Task: estimate the PBE0-D3(BJ)/SMD//B3LYP-D4 result for Si-H bond cleavage in Si(GeH3)2(OH)-H (SiGe cluster model) by aqueous HF (associative pathway, 3 additional explicit waters, etchant concentration 1 mol/L) (remark: this method missed its lab check; the change with temperature is unreliable).
Answer: log₁₀(k_TST/s⁻¹) per bond (80 °C, [etchant] = 1 M) 2.1

Q: What does r2SCAN+rVV10 give for a freestanding HfO2 membrane with (110) faces and 7 cation layers, derived from the monoclinic P21/c polymorph (bare surfaces) (remark: not checked against measurements)?
A: The mean cation q_Bader (cation layer 7 from the higher-E_vac face) is 2.58 e.

Q: What does LDA on r2SCAN+rVV10 geometries give for the (10-10)-plane 180° domain wall of wz-AlN (IDB*, zigzag orientation, biaxial strain ε = -2% in the plane normal to [0001]) (remark: not checked against measurements)?
A: The domain wall energy is 293 mJ/m² and the Peierls barrier of the domain wall per unit area is 648.3 mJ/m².

Task: estimate the PBEsol + a Boltzmann size-effect model result for vanadium boride (V2B3) [Cmcm] (single-crystalline, specularity parameter p = 0, average over crystal orientations) (remark: not checked against measurements; its bulk resistivity comes from a calculation that missed its lab check).
Answer: ρ(295 K) of a square wire, w = h = 5 nm 33.0 μΩ·cm, ρ(295 K) of a square wire, w = h = 10 nm 22.2 μΩ·cm, ρ(295 K) of a square wire, w = h = 20 nm 16.7 μΩ·cm and ρ(295 K) of a square wire, w = h = 50 nm 13.6 μΩ·cm

Task: estimate the r2SCAN meta-GGA result for an In atom (neighbours O at 2.02, 2.05, 2.07 and 2.08 Å; H at 2.25 Å; nearest metal Zn at 2.88 Å; 2.25 Å from the defect) at interstitial H (charge 0; as H on metal; nearest metals In at 2.2 Å, Ga at 2.7 Å, Ga at 2.9 Å, Zn at 3.0 Å and Zn at 3.0 Å) in amorphous In-Ga-Zn-O (In:Ga:Zn = 1:3:2) (remark: a learned potential made the glass; this method's Ga and In couplings were 30 to 70% too small in two measured radicals; the isotropic part lacks core polarization; this form is never the stable one in HSE06).
Answer: ¹¹⁵In isotropic hyperfine coupling constant -361 MHz, smallest-magnitude principal value of the ¹¹⁵In hyperfine tensor -346 MHz, principal ¹¹⁵In hyperfine coupling constant of intermediate magnitude -368 MHz and A_max(¹¹⁵In) (hyperfine principal value of largest magnitude) -369 MHz

Task: estimate the PBEsol (partly with r2SCAN force constants) + T-matrix and Boltzmann transport result for Mn on Si's site in 4H-SiC [P63mc] (4H polytype, quasi-cubic (k) Si site, charge -2, 5 unpaired electrons, no free-carrier scattering, 1e20 defects/cm³, averaged over directions) (remark: the same calculation in r2SCAN missed its lab check on dopants that give free carriers; leaves out scattering by the defect's spin or reorientation).
Answer: lattice thermal conductivity κL at 300 K in the mass-only approximation for defect scattering 284 W/(m K)

Q: What does HSE06 hybrid DFT give for w-Al0.67Sc0.33N:Y with Y at 2.08% of cation sites (unstressed, disorder represented by a single Al31Sc16YN48 quasirandom cell)?
A: The κ⊥ (static, perpendicular to c, fixed strain) is 9.38 and the static k value along c at fixed strain is 12.96.

Q: What does LAK on r2SCAN geometries give for a Ga atom (bonded to 6 O; to 5 O without the defect; 2.75 Å from the defect) at interstitial H (charge +1; as a hydroxyl; nearest metals Ga at 2.5 Å, Zn at 2.5 Å, Zn at 2.7 Å, Ga at 2.8 Å and Ga at 3.0 Å) in InGaZnO4 in the amorphous state (remark: such values missed their lab check; a learned potential made the glass; includes a lasting rearrangement of the glass)?
A: The ⁷¹Ga NMR quadrupolar coupling parameter C_Q is 18.9 MHz.

Task: estimate the r2SCAN+rVV10 result for wurtzite ZnO with Li on 8.33% of the cation sites and Sc on 8.33% of the cation sites (stress-free, one quasi-random Zn40Li4Sc4O48 cell, single domain) (remark: not checked against measurements).
Answer: e33 1.40 C/m2, e31 -0.71 C/m2, e15 -0.46 C/m2 and e31,eff of a substrate-clamped thin film -1.62 C/m2

Q: What does r2SCAN+rVV10 give for a rearranged form of α-cristobalite SiO2(101) with NH2, after replacing 2.5 NH2 per nm² by Cl (1.63 nm² cell) (remark: the surface is metastable, as it has a lower form)?
A: The VBM of the upper half of the slab vs. vacuum is -6.56 eV and the LUMO energy of the top half of the slab with respect to the vacuum level is -1.14 eV.

Task: estimate the RPBE result for the jump of one matrix silicon atom into an adjacent vacant silicon site in nickel disilicide [Fm-3m] (migration path of 2.69 Å, initial-to-final site vector (0, 0, 0.5) in crystal coordinates) (remark: not checked against measurements; the real crystal may never be dilute in its defects).
Answer: forward hop barrier 1.19 eV

Task: estimate the LC-ωPBE-D3(BJ)/SMD//B3LYP-D4 with no outer waters and a literature proton hydration energy result for the ionization of [AsO(OH)3] in water to its conjugate base [AsO2(OH)2]⁻ and H⁺ (remark: the same calculation in ωB97M-V/SMD missed its lab check; the method's mean absolute error on like measurements is 4.1 log units).
Answer: pKa value at 25 °C 5.6

Q: What does HISS give for V_O–H complex near the a-SiO2/a-InGaZnO4 interface, model 2 (z = 0.5 Å into amorphous SiO2, with z = 0 at interface 2) (remark: one site in one model; not checked against measurements)?
A: The energy gain on capture of a free H atom (positive if bound) without change of the charge state +1 is 4.11 eV.

Task: estimate the RPBE ΔSCF on r2SCAN+rVV10 geometries result for a C atom (in C2H5Ga; bonded to 3 H and C) of reacted GaEt3 (split into C2H5Ga (on Ir and O), C2H5 (on O) and C2H5 (on Ir)) on p(2×2)-O/Ir(111) (0.25 ML, fcc hollow) (surface coverage 0.98 nm⁻²) (remark: not checked against measurements; other products may be lower).
Answer: ΔEB(C 1s) relative to C bonded to 3 H and C in GaEt3(g), after adding the adsorbate-free surface's work function Φ -0.66 eV

Task: estimate the r2SCAN+rVV10 result for monoclinic (P21/c) Hf0.5Zr0.5O2 with Co on 9.38% of the cation sites and compensating vacancies on 4.69% of the O sites (stress-free, one quasi-random Zr15Hf14Co3O61 cell).
Answer: beta angle of the monoclinic unit cell 99.2 deg, volume per cation 34.39 Å^3 and total magnetization of the cell, spin only, initialized ferromagnetically 9 Bohr magnetons

Q: What does ωB97M-V//ωB97X-D3(BJ) give for the prereaction complex for gas-phase formation of IrH(NH2)Cl3 from IrCl3 and NH3 by oxidative addition (OA) (spin triplet) (remark: not checked against measurements; strong spin-orbit coupling is left out)?
A: The H − H(separated reactants) at 298 K is -175.2 kJ mol⁻¹.